At the TM level, KRhSe2 (space group #166) shows a hole effective mass (harmonic mean over directions) of 1.273 m₀.